First-principles data

bare (110)-oriented molybdenum surface, ordered monolayer of the phosphonic acid C12H24F3O3P (R-PO(OH)2 → RPO3H* + ½ H2, R = 12,12,12-trifluorododecyl), molecules packed at 3.58 per nm², 1 to a cell / r2SCAN+rVV10 on rev-vdW-DF2 geometries (remark: this kind of calculation missed its lab check; such changes were mostly too negative) / ΔΦ -0.96 eV
bare Cu(100), ordered monolayer of the phosphonic acid C4H11O3P (R-PO(OH)2 → RPO3H* + ½ H2, R = butyl), 5.26 molecules per nm², 2 per cell / r2SCAN+rVV10 on rev-vdW-DF2 geometries (remark: this kind of calculation missed its lab check; such changes were mostly too negative; a proton has passed between the heads, so the equation gives their average form) / ΔΦ -0.90 eV
bare wurtzite ZnO(10-10), ordered monolayer of the thiol C10H5F17S (R-SH → RS* + H*, R = 1H,1H,2H,2H-perfluorodecyl, H* on a surface anion), 1.99 molecules per nm², 1 per cell / rev-vdW-DF2 (remark: this kind of calculation missed its lab check; such changes were mostly too negative) / ΔWF upon coating (vacuum-level offset, band bending not included) -0.33 eV
clean anatase TiO2(101) surface, ordered monolayer of the phosphonic acid C12H27O3P (R-PO(OH)2 → RPO3H* + H*, R = dodecyl, H* on a surface anion), molecules packed at 2.58 per nm², 1 to a cell / optB88-vdW on rev-vdW-DF2 geometries (remark: this kind of calculation missed its lab check; such changes were mostly too negative) / ΔWF upon coating (vacuum-level offset, band bending not included) -1.36 eV
bare (110)-oriented tungsten surface, ordered monolayer of the carboxylic acid C13H10O2 (R-COOH → RCOO* + ½ H2, R = biphenyl-4-yl), molecules packed at 4.04 per nm², 2 to a cell / BEEF-vdW on rev-vdW-DF2 geometries (remark: this kind of calculation missed its lab check; such changes were mostly too negative) / ΔΦ -1.79 eV
clean α-Al2O3(0001) surface, ordered monolayer of the phosphonic acid C11H25O4P (R-PO(OH)2 → RPO3H* + H*, R = 11-hydroxyundecyl, H* on a surface anion), molecules packed at 5.11 per nm², 1 to a cell / optB88-vdW on rev-vdW-DF2 geometries (remark: this kind of calculation missed its lab check; such changes were mostly too negative; protons moved, so the layer isn't quite the equation's product; includes a rearrangement of the surface) / ΔWF upon coating (vacuum-level offset, band bending not included) -0.87 eV
bare monoclinic HfO2(-111), ordered monolayer of the phosphonic acid C18H39O3P (R-PO(OH)2 → RPO3H* + H*, R = octadecyl, H* on a surface anion), 4.58 molecules per nm², 2 per cell / optB88-vdW on rev-vdW-DF2 geometries (remark: this kind of calculation missed its lab check; such changes were mostly too negative; a proton has passed between the heads, so the equation gives their average form) / ΔWF upon coating (vacuum-level offset, band bending not included) -1.29 eV
bare (0001)-oriented cobalt surface, ordered monolayer of the thiol C12H23F3S (R-SH → RS* + ½ H2, R = 12,12,12-trifluorododecyl), molecules packed at 3.17 per nm², 1 to a cell / optB88-vdW on rev-vdW-DF2 geometries (remark: this kind of calculation missed its lab check; such changes were mostly too negative; noisy by about 0.05 eV) / ΔΦ -0.93 eV
bare TiN(100), ordered monolayer of the thiol C12H10S (R-SH → RS* + ½ H2, R = biphenyl-4-yl), 4.48 molecules per nm², 2 per cell / optB88-vdW on rev-vdW-DF2 geometries (remark: this kind of calculation missed its lab check; such changes were mostly too negative; noisy by about 0.05 eV) / ΔΦ 0.69 eV
clean Cu2O(111), ordered monolayer of the phosphonic acid C6H2F5O3P (R-PO(OH)2 → RPO3H* + H*, R = pentafluorophenyl, H* on a surface anion), molecules packed at 2.15 per nm², 2 to a cell / optB88-vdW on rev-vdW-DF2 geometries (remark: this kind of calculation missed its lab check; such changes were mostly too negative; a non-stoichiometric surface may be more stable; a proton has passed between the heads, so the equation gives their average form; includes a rearrangement of the surface) / ΔWF upon coating (vacuum-level offset, band bending not included) 0.50 eV
bare monoclinic WO3(001), ordered monolayer of the thiol C12H26S (R-SH → RS* + H*, R = dodecyl, H* on a surface anion), 3.69 molecules per nm², 2 per cell / r2SCAN+rVV10 on rev-vdW-DF2 geometries (remark: this kind of calculation missed its lab check; such changes were mostly too negative; protons moved, so the layer isn't quite the equation's product) / ΔWF upon coating (vacuum-level offset, band bending not included) -1.86 eV
hydroxylated α-quartz SiO2(0001) (9.7 geminal silanols/nm²), ordered monolayer of the aminosilane C6H17NSi (O-H* + R-SiMe2(NMe2) → O-SiMe2R* + HNMe2, R = ethyl), molecules packed at 3.25 per nm², 2 to a cell / BEEF-vdW on rev-vdW-DF2 geometries (remark: this kind of calculation missed its lab check; such changes were mostly too negative) / ΔWF upon coating (vacuum-level offset, band bending not included) -1.25 eV
bare Ru(0001), ordered monolayer of the alcohol C4H10O (R-OH → RO* + ½ H2, R = butyl), 4.54 molecules per nm², 2 per cell / BEEF-vdW on rev-vdW-DF2 geometries (remark: this kind of calculation missed its lab check; such changes were mostly too negative) / ΔΦ -1.60 eV
bare (111)-oriented silver surface, ordered monolayer of the thiol C2H6S (R-SH → RS* + ½ H2, R = ethyl), molecules packed at 4.63 per nm², 1 to a cell / optB88-vdW on rev-vdW-DF2 geometries (remark: this kind of calculation missed its lab check; without the metal adatoms that real thiolates bind; such changes were mostly too negative; noisy by about 0.05 eV) / ΔΦ -0.63 eV
Si(111) with every atop Si site capped by one H atom, ordered monolayer of the alkene C14H12 (Si-H* + R-CH=CH2 → Si-CH2CH2R*, R = biphenyl-4-yl), molecules packed at 5.21 per nm², 2 to a cell / optB88-vdW on rev-vdW-DF2 geometries (remark: this kind of calculation missed its lab check; such changes were mostly too negative) / ΔWF upon coating (vacuum-level offset, band bending not included) -0.70 eV
bare m-ZrO2(-111) surface, ordered monolayer of the thiol C18H38S (R-SH → RS* + H*, R = octadecyl, H* on a surface anion), molecules packed at 4.51 per nm², 2 to a cell / optB88-vdW on rev-vdW-DF2 geometries (remark: this kind of calculation missed its lab check; such changes were mostly too negative; protons moved, so the layer isn't quite the equation's product) / ΔWF upon coating (vacuum-level offset, band bending not included) -0.54 eV
bare Ta(110), ordered monolayer of the thiol C2H6S (R-SH → RS* + ½ H2, R = ethyl), 4.35 molecules per nm², 1 per cell / r2SCAN+rVV10 on rev-vdW-DF2 geometries (remark: this kind of calculation missed its lab check; such changes were mostly too negative) / ΔΦ -2.56 eV